{"formula": "zinc-blende BN", "case": "Re-on-B substitution", "xc": "DD-RSH-CAM", "remark": "this charge state isn't settled", "nearest-neighbor Re-N distance (charge state -1) [angstrom]": 1.83, "Re dopant offset from the lattice site at q = -1 [angstrom]": 0.18}